First-principles data

When YSc2GaN4 (#12) (-1.2% uniaxial strain along [001]) is calculated with MACE-MPA-0 (machine-learned potential), the energy relative to the unstrained cell is 1.480 meV/atom and the uniaxial stress, positive in tension is -3.307 GPa.
We ran vdW-DF-C09 on Hf2ZrSnO8 (#1) (+1.6% uniaxial strain along [001]) and found that its energy relative to the unstrained cell is 2.115 meV/atom and its uniaxial stress, positive in tension is 3.503 GPa.
When ordered ZrGe0.5Si0.5O4 (#115) (+3% biaxial strain in the (100) plane, other dimensions held) is calculated with DFT-LDA, the energy relative to the unstrained cell is 28.92 meV/atom and the mean in-plane stress, positive in tension is 6.040 GPa.
When MoPb2 (#181) (-1.5% uniaxial strain along [1-100]) is calculated with DFT-LDA, the energy relative to the unstrained cell is 1.783 meV/atom and the uniaxial stress, positive in tension is -1.890 GPa.
When Zr4Mo5Fe3 (#12) (-1% uniaxial strain along [010]) is calculated with PET-OMat-S (machine-learned potential), the energy relative to the unstrained cell is 0.752 meV/atom and the uniaxial stress, positive in tension is -1.427 GPa.
When Ge4Si5C5 (Cm) (-3.6% uniaxial strain along [100], other dimensions held) is calculated with PET-OMat-S (machine-learned potential), the energy relative to the unstrained cell is 12.64 meV/atom and the uniaxial stress, positive in tension is -8.328 GPa.
When PtNi3Si4 (#36) (-0.8% uniaxial strain along [010]) is calculated with PET-OMAD-S (machine-learned potential), the energy relative to the unstrained cell is 0.368 meV/atom and the uniaxial stress, positive in tension is -1.146 GPa.
We ran CHGNet 0.3.0 (machine-learned potential) on Si2CGe (#8) (+1% biaxial strain in the (001) plane) (remark: doubtful: it relaxed to a cell whose proportions differ from the given one's by over 8%) and found that its energy relative to the unstrained cell is 1.557 meV/atom and its mean in-plane stress, positive in tension is 1.575 GPa.
We ran r²SCAN on antiperovskite Na3OCl (+2% biaxial strain in the (001) plane, other dimensions held) and found that its energy relative to the unstrained cell is 4.031 meV/atom and its mean in-plane stress, positive in tension is 1.720 GPa.
We ran rigid-ion Morse (force field) on BaSr2Sn3O9 (#123) (+2.4% uniaxial strain along [110]) and found that its energy relative to the unstrained cell is 5.464 meV/atom and its uniaxial stress, positive in tension is 5.299 GPa.
When rutile-type ZrO2 (P42/mnm) (-2.25% biaxial strain in the (001) plane) is calculated with GGA-PBE, the energy relative to the unstrained cell is 13.86 meV/atom and the mean in-plane stress, positive in tension is -7.744 GPa.
When ordered CuIn0.5Al0.5O2 (#166) (+1% uniaxial strain along [0001]) is calculated with MACE-MPA-0 (machine-learned potential), the energy relative to the unstrained cell is 1.205 meV/atom and the uniaxial stress, positive in tension is 3.138 GPa.